At the ωB97M-V//PBE0-D3(BJ) level, the gas-phase reaction GeH3(OiPr) → GeH3 + OiPr (remark: not checked against measurements) shows a bond dissociation energy at 298 K (as an enthalpy) of 361.2 kJ/mol, a Gibbs free energy change of the reaction at 298 K and 1 bar of 313 kJ/mol, a Gibbs free energy change of the reaction at 500 K and 1 bar of 279 kJ/mol and a Gibbs free energy change of the reaction at 700 K and 1 bar of 245 kJ/mol.

At the CCSD(T)//PBE0-D3(BJ) level, the gas-phase reaction AsMe2(nPr) → AsMe2 + nPr shows a bond dissociation energy at 298 K (as an enthalpy) of 265.6 kJ/mol.

According to PBE0-D3(BJ), the gas-phase reaction InHBr2 → InHBr + Br (remark: not checked against measurements) has a bond dissociation energy at 298 K (as an enthalpy) of 327.7 kJ/mol and a ΔS(298 K, 1 bar) for the reaction of 134 J/(mol K).

At the ωB97M(2)//PBE0-D3(BJ) level, the gas-phase reaction Pb(NH2)2 → Pb(NH2) + NH2 (remark: not checked against measurements) shows a bond dissociation energy at 298 K (as an enthalpy) of 259.6 kJ/mol.